{"formula": "CrFe3", "sg": "Pm-3n", "xc": "DFT (r2SCAN)", "remark": "doubtful", "compression modulus [GPa]": 141}
{"formula": "Mg2Co2Si", "sg": "P4/mbm", "case": "lattice fixed to that of Mg2Co2Ge", "xc": "SevenNet-l3i5 (machine-learned potential)", "compression modulus [GPa]": 86}